Computed values

solid Hg(S2CNMe2)2 (molecular crystal, space group C2/c, 2 formula units per primitive cell) was studied in rev-vdW-DF2 (remark: this method missed its lab check on differences between like compounds; melting and decomposition are ignored; this method overstates metal-organics' vapor pressures, on average over tenfold; the molecule's bonding changes as it leaves the crystal; a very soft mode may overstate the entropy and pressure; this functional's sublimation energies depend on the pseudopotentials), where its log10 of the vapor pressure in Pa (25 °C) equals -8.9, its log10 of the vapor pressure in Pa (175 °C) equals 0.3, its log10 of the vapor pressure in Pa (225 °C) equals 2.1, its log10 of the vapor pressure in Pa (275 °C) equals 3.5 and its sublimation temperature at a vapor pressure of 1 Torr equals 500 K. Within PBE0-D4//rev-vdW-DF2, solid Ni(tBu-dad)2 (molecular crystal, space group P21/c) (remark: the same calculation in rev-vdW-DF2 missed its lab check on differences between like compounds; melting and decomposition are ignored; this method overstates metal-organics' vapor pressures, on average over tenfold) is found to have a log10 of the vapor pressure in Pa (25 °C) of -0.9, a log10 of the vapor pressure in Pa (125 °C) of 3.5, a log10 of the vapor pressure in Pa (175 °C) of 4.9, a log10 of the vapor pressure in Pa (225 °C) of 6.1 and a sublimation temperature at a vapor pressure of 1 Torr of 361 K. solid C9H27B3N6 (SMILES CN(C)B1N(C)B(N(C)C)N(C)B(N(C)C)N1C) (molecular crystal, space group P-1, 2 formula units per primitive cell) was studied in r2SCAN-D4//rev-vdW-DF2 (remark: the same calculation in rev-vdW-DF2 missed its lab check on differences between like compounds; melting and decomposition are ignored), where its log10 of the vapor pressure in Pa (25 °C) equals -0.9, its log10 of the vapor pressure in Pa (75 °C) equals 1.7, its log10 of the vapor pressure in Pa (125 °C) equals 3.7, its log10 of the vapor pressure in Pa (175 °C) equals 5.1 and its sublimation temperature at a vapor pressure of 1 Torr equals 357 K. Within r2SCAN+rVV10//rev-vdW-DF2, solid Cr(C13H15)2 (C13H15 has SMILES CC(C)(C)[c-]1ccc2ccccc21) (molecular crystal, space group P21/c, 2 formula units per primitive cell) (remark: the same calculation in rev-vdW-DF2 missed its lab check on differences between like compounds; melting and decomposition are ignored) is found to have a log10 of the vapor pressure in Pa (25 °C) of -7.8, a log10 of the vapor pressure in Pa (150 °C) of -0.3, a log10 of the vapor pressure in Pa (200 °C) of 1.5, a log10 of the vapor pressure in Pa (250 °C) of 3.0 and a sublimation temperature at a vapor pressure of 1 Torr of 491 K. solid Ru(C5Me5)(C5H7N2) (C5H7N2 has SMILES Cc1cc(C)[n-]n1) (molecular crystal, space group P212121, 4 formula units per primitive cell) was studied in PBE0-D4//rev-vdW-DF2 (remark: the same calculation in rev-vdW-DF2 missed its lab check on differences between like compounds; melting and decomposition are ignored; this method overstates metal-organics' vapor pressures, on average over tenfold), where its log10 of the vapor pressure in Pa (25 °C) equals -0.4. solid Ga2(C7H10F6NO2)2(Me)4 (C7H10F6NO2 has SMILES COCCNCC([O-])(C(F)(F)F)C(F)(F)F) (molecular crystal, space group P21/c, 2 formula units per primitive cell, hypothetical packing copied from the In analogue) was studied in r2SCAN-D4//rev-vdW-DF2 (remark: the same calculation in rev-vdW-DF2 missed its lab check on differences between like compounds; melting and decomposition are ignored; this method overstates metal-organics' vapor pressures, on average over tenfold; the molecule's bonds changed as the crystal relaxed, so its structure may be wrong; the molecule's bonding changes as it leaves the crystal), where its log10 of the vapor pressure in Pa (25 °C) equals 0.0, its log10 of the vapor pressure in Pa (75 °C) equals 2.5, its log10 of the vapor pressure in Pa (125 °C) equals 4.3 and its sublimation temperature at a vapor pressure of 1 Torr equals 340 K.